Calculated properties

[r²SCAN] Li₆BeO₄(312̄) (#15): ionization energy = 4.12 eV
[r²SCAN] Sn₃W₂O₉(001) (#2): ionization energy = 7.20 eV
[r²SCAN] Ca₂LuTaN₄(101̄) (#13): ionization energy = 3.39 eV
[r²SCAN] Al₂Si₂O₇(110) (#12): ionization energy = 8.22 eV
[r²SCAN] Mn₂TiO₆(110) (#136): ionization energy = 7.60 eV
[r2SCAN+rVV10] GeAs₄Se₈(100) (#216): ionization energy = 5.23 eV
[r²SCAN] MgZn₃GaAsSe₄(112̄0) (#160): ionization energy = 5.71 eV
[r2SCAN+U] CoCrB₂O₆(111̄) (#15): ionization energy = 5.81 eV